With r2SCAN, we obtain for Sr2CaPt4Sn3 in P-4m2 a strontium 4d density of states at the Fermi energy per eV per strontium atom of 0.48, a calcium 3d density of states at the Fermi energy per eV per calcium atom of 0.31, a platinum 5d density of states at the Fermi energy per eV per platinum atom of 0.29, a tin 5s density of states at the Fermi energy per eV per tin atom of 0.043 and a tin 5p density of states at the Fermi energy per eV per tin atom of 0.61.

Calculations on Sr₂Ca₃Mg₃ in Immm with r2SCAN yield a strontium 4d density of states at the Fermi energy per eV per strontium atom of 0.85 and a calcium 3d density of states at the Fermi energy per eV per calcium atom of 0.68.

With r2SCAN, we obtain for Y₂NiTe in Cmcm an yttrium 4d density of states at the Fermi energy per eV per yttrium atom of 0.77, a nickel 3d density of states at the Fermi energy per eV per nickel atom of 0.41, a tellurium 5s density of states at the Fermi energy per eV per tellurium atom of 0.005 and a tellurium 5p density of states at the Fermi energy per eV per tellurium atom of 0.094.

With r2SCAN, we obtain for Sc₂RhGa in P4/mmm a scandium 3d density of states at the Fermi energy per eV per scandium atom of 0.49, a rhodium 4d density of states at the Fermi energy per eV per rhodium atom of 0.47, a gallium 4s density of states at the Fermi energy per eV per gallium atom of 0.041 and a gallium 4p density of states at the Fermi energy per eV per gallium atom of 0.29.

Calculations on NbRhIrCu in F4̄3m with r2SCAN yield a niobium 4d density of states at the Fermi energy per eV per niobium atom of 0.19, a rhodium 4d density of states at the Fermi energy per eV per rhodium atom of 0.22, an iridium 5d density of states at the Fermi energy per eV per iridium atom of 0.19 and a copper 3d density of states at the Fermi energy per eV per copper atom of 0.027.

With r2SCAN, we obtain for YMgAu in P-62m an yttrium 4d density of states at the Fermi energy per eV per yttrium atom of 1.19 and a gold 5d density of states at the Fermi energy per eV per gold atom of 0.060.

With r2SCAN, we obtain for BaPd₂Au₁₀ in Fmmm a barium 5d density of states at the Fermi energy per eV per barium atom of 0.25, a palladium 4d density of states at the Fermi energy per eV per palladium atom of 0.34 and a gold 5d density of states at the Fermi energy per eV per gold atom of 0.080.

Calculations on Ti₄RhZn in P4/mmm with r2SCAN yield a titanium 3d density of states at the Fermi energy per eV per titanium atom of 0.64, a rhodium 4d density of states at the Fermi energy per eV per rhodium atom of 0.33 and a zinc 3d density of states at the Fermi energy per eV per zinc atom of 0.015.

With r2SCAN, we obtain for LaNi6Si4 in P-6m2 a lanthanum 5d density of states at the Fermi energy per eV per lanthanum atom of 0.67, a lanthanum 4f density of states at the Fermi energy per eV per lanthanum atom of 0.061, a nickel 3d density of states at the Fermi energy per eV per nickel atom of 0.56 and a silicon 3p density of states at the Fermi energy per eV per silicon atom of 0.31.

With r2SCAN, we obtain for Cu₂TiS₄ in Imma a copper 3d density of states at the Fermi energy per eV per copper atom of 0.17, a titanium 3d density of states at the Fermi energy per eV per titanium atom of 0.15 and a sulfur 3p density of states at the Fermi energy per eV per sulfur atom of 0.17.

With r2SCAN, we obtain for Sr₈AgZn₂ in C2/m a strontium 4d density of states at the Fermi energy per eV per strontium atom of 0.61, a silver 4d density of states at the Fermi energy per eV per silver atom of 0.019 and a zinc 3d density of states at the Fermi energy per eV per zinc atom of 0.003.

Calculations on SrAuCd in Pnma with r2SCAN yield a strontium 4d density of states at the Fermi energy per eV per strontium atom of 0.66, a gold 5d density of states at the Fermi energy per eV per gold atom of 0.046 and a cadmium 4d density of states at the Fermi energy per eV per cadmium atom of 0.005.

With r2SCAN, we obtain for ScPd4Zn3 in R-3m a scandium 3d density of states at the Fermi energy per eV per scandium atom of 0.72, a palladium 4d density of states at the Fermi energy per eV per palladium atom of 0.25 and a zinc 3d density of states at the Fermi energy per eV per zinc atom of 0.007.

With r2SCAN, we obtain for strontium digallide (SrGa₂) in P6/mmm a strontium 4d density of states at the Fermi energy per eV per strontium atom of 0.38, a gallium 4s density of states at the Fermi energy per eV per gallium atom of 0.007 and a gallium 4p density of states at the Fermi energy per eV per gallium atom of 0.36.

Calculations on SrIrAgGe in P4/nmm with r2SCAN yield a strontium 4d density of states at the Fermi energy per eV per strontium atom of 0.56, an iridium 5d density of states at the Fermi energy per eV per iridium atom of 0.33, a silver 4d density of states at the Fermi energy per eV per silver atom of 0.031, a germanium 4s density of states at the Fermi energy per eV per germanium atom of 0.041 and a germanium 4p density of states at the Fermi energy per eV per germanium atom of 0.27.

Calculations on PtSnSb in P2/m with r2SCAN yield a platinum 5d density of states at the Fermi energy per eV per platinum atom of 0.14, a tin 5s density of states at the Fermi energy per eV per tin atom of 0.039, a tin 5p density of states at the Fermi energy per eV per tin atom of 0.72, an antimony 5s density of states at the Fermi energy per eV per antimony atom of 0.035 and an antimony 5p density of states at the Fermi energy per eV per antimony atom of 0.35.